Calculated properties

- bare Ru(0001), reaction [C4H6O]H* + RuO4 → [C4H6O]ORuO2(OH)* at a full inhibitor layer of butanal (bound by butanal → C4H7O* + ½ H2; 3.8 per nm²), 1.57 nm² cell, gas at 10 Pa: transition-state theory on rev-vdW-DF2//r²SCAN+rVV10 (remark: not checked against measurements; its electronic state is in doubt; with estimated vibrations) log10 of the reaction probability per collision (250 °C) -1.7
- O-precovered W(110) (θ = 0.5 ML, threefold hollows, 2×1 structure), reaction [C4H9S]* + MoCl5 → Cl* + [C4H9S]MoCl4* at a full inhibitor layer of butanethiol (bound by BuSH → C4H9S* + ½ H2; 5.3 per nm²), less one molecule per cell,, 1.70 nm² cell, gas at 10 Pa: transition-state theory on rev-vdW-DF2//r²SCAN+rVV10 (remark: not checked against measurements; each molecule is taken to wait as the bound ion; from a constrained structure, not a true saddle; the adsorbed precursor is ionized, so this holds only at about one per cell; the product can fall back, so it assumes a further step that takes 1 s; the reference layer relaxed to a lower form; the top may be a constrained point on the way into the layer; with estimated vibrations) log10 of the net rate per site in s⁻¹, ignoring competing reactions (250 °C) -4.6, log10 of the net rate per site in s⁻¹, ignoring competing reactions (400 °C) -6.6, log10 of the net rate per site in s⁻¹, ignoring competing reactions (550 °C) -7.9
- amorphous InGaZnO4 surface bearing 6.9 OH groups per nm², bis(cyclopentadienyl)ruthenium adsorbed, 1.16 nm² cell, gas at 10 Pa: transition-state theory on optB88-vdW//r²SCAN+rVV10 (remark: not checked against measurements; one patch of a glass that a learned potential made; the slab has a lower form) log10 of the equilibrium fractional coverage by the intact molecule, ignoring reactions (250 °C) -3.2
- clean (100) surface of TiN, reaction [C3H7O]* + Ru(tmm)(CO)3 → [C3H7O]Ru(tmm)(CO)2* + CO (Ru(tmm)(CO)3 = tricarbonyl(trimethylenemethane)ruthenium) at a full inhibitor layer of isopropanol (bound by iPrOH → C3H7O* + ½ H2; 5.0 per nm²), less one molecule per cell,, 1.78 nm² cell: r²SCAN+rVV10 (remark: not checked against measurements; from a constrained structure, not a true saddle; other bonds change too) transition-state energy (relative to the separated reactants) 2.97 eV
- GaN(0001) with a mixed 3:1 OH:H2O termination, one group on every top Ga atom, tricarbonyl(trimethylenemethane)ruthenium adsorbed, 1.05 nm² cell, gas at 10 Pa: transition-state theory on r²SCAN+rVV10 (remark: not checked against measurements; the polar slab has an unscreened field; the slab has a lower form) log10 of the equilibrium fractional coverage by the intact molecule, ignoring reactions (250 °C) -8.8
- amorphous WO3 with 4.1 OH/nm² (model of the native oxide on W), MoCl5 adsorbed on a full inhibitor layer of ethanol (bound by EtOH + OH* → C2H5O* + H2O; 3.4 per nm²), less one molecule per cell,, 1.46 nm² cell, gas at 10 Pa: transition-state theory on r²SCAN+rVV10 (remark: not checked against measurements; one patch of a glass that a learned potential made; with estimated vibrations) log10 of the equilibrium fractional coverage by the intact molecule, ignoring reactions (400 °C) -6.2
- amorphous SiO2 with 4.1 OH per nm², reaction O-H* + Co(iPr-amd)2 → O-Co(iPr-amd)* + HiPr-amd (Co(iPr-amd)2 = bis(N,N'-diisopropylacetamidinato)cobalt), 1.45 nm² cell: optB88-vdW//r²SCAN+rVV10 (remark: not checked against measurements; its electronic state is in doubt; one patch of a glass that a learned potential made; the slab has a lower form) reaction energy (from the separated reactants to the separated products) -0.62 eV
- O-precovered Mo(110) (θ = 0.5 ML, threefold hollows, 2×1 structure), reaction MoO2Cl2 → MoOCl2* + O*, 1.12 nm² cell, gas at 10 Pa: transition-state theory on r²SCAN+rVV10 (remark: this method missed its lab check on sticking probabilities; a bond of the adsorbed molecule is much longer than in the gas; a higher saddle may lie on the way; with estimated vibrations) log10 of the prefactor of the reaction from the adsorbed state in s⁻¹ (250 °C) 12.4, log10 of the rate constant of the reaction from the adsorbed state in s⁻¹ (250 °C) 9.1
- fluorine-functionalized amorphous HfO2 at a coverage of 6.7 F/nm², tricarbonyl(trimethylenemethane)ruthenium adsorbed on a full inhibitor layer of aniline (bound by aniline → aniline*; 3.3 per nm²), less one molecule per cell,, 1.19 nm² cell, gas at 10 Pa: transition-state theory on optB88-vdW//r²SCAN+rVV10 (remark: not checked against measurements; one patch of a glass that a learned potential made; the slab has a lower form; with estimated vibrations) log10 of the equilibrium fractional coverage by the intact molecule, ignoring reactions (250 °C) -5.3
- clean Cu(110), MoO2Cl2 adsorbed on a full inhibitor layer of (dimethylamino)trimethylsilane (bound by SiMe3(NMe2) → SiC5H14N* + ½ H2; 1.9 per nm²), less one molecule per cell,, 1.08 nm² cell: rev-vdW-DF2//r²SCAN+rVV10 (remark: not checked against measurements) molecular adsorption energy (negative if bound) -1.97 eV
- amorphous Al2O3 surface bearing 7.2 OH groups per nm², reaction [C8H11O2Si]* + Mo(CO)6 → [C8H11O2Si]Mo(CO)5* + CO at a full inhibitor layer of trimethoxy(phenyl)silane (bound by SiPh(OMe)3 + H* → SiC8H11O2* + CH4O; 1.8 per nm²), 1.11 nm² cell: r²SCAN+rVV10 (remark: one patch of a glass that a learned potential made; the slab has a lower form) reacting Mo-O distance at the transition state 2.79 Å, reacting Mo-C distance at the transition state 2.85 Å
- Si(100)-(2×1), with one H on each dimer atom, reaction Si-H* + MoO2(acac)2 → Si-MoO2(acac)* + Hacac (MoO2(acac)2 = bis(acetylacetonato)dioxomolybdenum), 2.36 nm² cell: HSE06-D3(BJ)//r²SCAN+rVV10 (remark: not checked against measurements) reaction energy (from the separated reactants to the adsorbed products) 0.02 eV, reaction energy (from the separated reactants to the separated products) 0.60 eV, desorption energy of the gaseous product 0.57 eV
- disordered RuO2 layer on Ru(0001), with 3.8 OH per nm² (a model of ruthenium's native oxide), reaction C3H9OSi* + H2O → C3H10OSi + OH* at a full inhibitor layer of (dimethylamino)trimethylsilane (bound by SiMe3(NMe2) + H* → SiC3H9* + C2H7N; 2.5 per nm²), 1.57 nm² cell: rev-vdW-DF2//r²SCAN+rVV10 (remark: r2SCAN+rVV10 missed its lab check on layers' densities and losses; a structure isn't fully relaxed; its electronic state is in doubt; one patch of a glass that a learned potential made) reaction energy (from the separated reactants to the adsorbed products) 0.30 eV, desorption energy of the gaseous product 0.28 eV
- bare cubic TaN(100), distorted, reaction HfCp(NMe2)3 → C11H22HfN3* + H* (by C-H scission, on the surface's metal atoms; HfCp(NMe2)3 = (cyclopentadienyl)tris(dimethylamido)hafnium), 1.54 nm² cell, gas at 10 Pa: transition-state theory on rev-vdW-DF2//r²SCAN+rVV10 (remark: this method missed its lab check on sticking probabilities; a structure isn't fully relaxed; includes a rearrangement of the surface; its electronic state is in doubt; the ideal slab's distortion is peculiar to this cell; with estimated vibrations) Arrhenius activation energy of the reaction from the adsorbed state (250 °C) 0.97 eV, log10 of the rate constant of the reaction from the adsorbed state in s⁻¹ (250 °C) 3.9
- Cu2O(100) with 5.6 bridging OH per nm² (a model of copper's native oxide), reaction O-H* + MoO2(acac)2 → O-MoO2(acac)* + Hacac (MoO2(acac)2 = bis(acetylacetonato)dioxomolybdenum), 1.43 nm² cell, gas at 10 Pa: transition-state theory on r²SCAN+rVV10 (remark: this method missed its lab check on sticking probabilities; a lower path may exist; a structure isn't fully relaxed; crowded by its periodic images; the saddle covers only part of the step) log10 of the net rate per site in s⁻¹, ignoring competing reactions (150 °C) 3.9, log10 of the net rate per site in s⁻¹, ignoring competing reactions (250 °C) 4.0, log10 of the net rate per site in s⁻¹, ignoring competing reactions (350 °C) 3.4, log10 of the net rate per site in s⁻¹, ignoring competing reactions (450 °C) 2.5
- clean NiSi(010) facet (space group No. 62 in the Pnma setting, shortest lattice vector b), reaction Ru(EtCp)2 → C14H17Ru* + H* (by C-H scission; Ru(EtCp)2 = bis(ethylcyclopentadienyl)ruthenium) at a full inhibitor layer of aniline (bound by aniline → C6H6N* + H*; 2.7 per nm²), less one molecule per cell,, 1.13 nm² cell: r²SCAN+rVV10 (remark: the slab has a lower form) reacting C-H distance at the transition state 1.58 Å, reacting H-Ni distance at the transition state 1.58 Å, reacting C-Ni distance at the transition state 2.01 Å